DFT results

Crystal & Space group & Method & SOC-induced valence-band spin splitting [meV] & Valence-band linear Rashba/Dresselhaus spin-splitting coefficient [eV Å] & Conduction band spin-splitting energy [meV] & Conduction band spin splitting parameter α$_{c}$ [eV Å] \\
\hline
rhombohedral Cs$_{2}$NaAg$_{3}$F$_{12}$ & R$\bar{3}$, rhombohedral & r2SCAN + SOC & 0.00 & 0.00 & 0.00 & 0.00 \\
triclinic Mg$_{2}$Nb$_{2}$O$_{7}$ & P$\bar{1}$, triclinic & r2SCAN + SOC & 0.00 & 0.00 & 0.00 & 0.00 \\